Compound	System	Theory	Remark	Reaction energy relative to the gas-phase molecule and the pristine glass (negative = exothermic) [eV]
a-GeS2	reaction S-S + HBr → S-Br + H-S of one molecule with one S-S bond, at one 2.06 Å bond picked as typical, with the attacked S bonded to 2 S, and the leaving S to 1 S and 1 Ge at an angle of 96° to the bond	r²SCAN+rVV10	this method missed its lab check on reaction energies; a learned potential made the glass	0.72